PBEsol gives Pb3Cd3Se2STe3 (Cm) (remark: doubtful: it includes the strain energy of another functional's geometry) an E_f of -0.4 eV/atom.

PBE predicts that CoAg (R-3m) has an E_f of 0.4 eV/atom.

r2SCAN gives ordered In0.25Ga0.5Al0.25As (Cm, No. 8) an E_f of -0.5 eV/atom.

MACE-MPA-0 (machine-learned potential) gives ordered CdSe0.75S0.25 (Pm-3m, No. 221) an E_f of -0.5 eV/atom.